Task: estimate the rev-vdW-DF2 result for tetrapalladium sulfide [P-42_1c].
Answer: D(E) averaged from about 0.4 eV below to about 0.4 eV above EF 0.634 states/eV per atom

Task: estimate the TM result for the (1 1 1) facet of tantalum dihydride [Fm-3m] (film thickness 15.6 Å).
Answer: γ_surf 1.31 J/m2

Task: estimate the HSE06@PBE result for Hf2ZrS2Se4 [P3m1].
Answer: computed widest band gap in the vicinity of the Fermi level 1.234 eV and computed energy separation between the highest filled and lowest empty states 1.234 eV

Q: What does rev-vdW-DF2 give for Sr3ZnN [Pm-3m]?
A: The D(E) averaged from about 0.4 eV below to about 0.4 eV above EF is 0.772 states/eV per atom.

Q: What does DFT-LDA give for Hf2SnS4Se2 [Cm] (remark: doubtful: it includes the strain energy of another functional's geometry)?
A: The ΔHf is -1.22 eV/atom.

Task: estimate the BEEF-vdW result for a neutral Ir vacancy in IrGe2 [C2/m] (36-atom cell, Ge-rich) (remark: doubtful: it includes the strain energy of another functional's geometry).
Answer: defect formation energy 0.93 eV

Q: What does HSE06+D3(BJ) give for Nb4TeSe3S4 [Pm]?
A: The D(E) averaged from about 0.4 eV below to about 0.4 eV above EF is 0.549 states/eV per atom.

Q: What does GGA-PBEsol give for the (1 1 0) facet of Ba2Zn [I4/mmm] (film thickness 8.6 Å)?
A: The D(E) averaged from about 0.2 eV below to about 0.2 eV above EF is 1.073 states/eV per atom.

Task: estimate the AM05 result for zinc at the arsenic position in Sc2CoAs [Amm2] (on 1 of 6 sublattice sites) (remark: doubtful: it includes the strain energy of another functional's geometry).
Answer: ΔE_sub 2.33 eV

Q: What does HSE give for a slab model of the (101) surface of trimanganese dinitride (≈11 Å thick, Mn → Co substitution at the outermost Mn sites)?
A: The computed E_gap is 0.00 eV.

Task: estimate the r2SCAN+D3(BJ) result for Cl substituting for Te in Sr2TeI2 [P-3m1] (1 in 7).
Answer: lattice parameter a 4.701 Å, lattice parameter c 10.84 Å, mean distance between the dopant and its 6 nearest neighbours 3.341 Å and per-atom volume change ΔV/V0 -1.665 %

Task: estimate the r²SCAN result for bismuth at the calcium position in perovskite calcium tin oxide (on 1 of 8 sublattice sites).
Answer: lattice parameter a 5.739 Å, lattice parameter b 7.957 Å, lattice parameter c 5.547 Å, mean distance between the dopant and its 8 nearest neighbours 2.539 Å and per-atom volume change ΔV/V0 2.381 %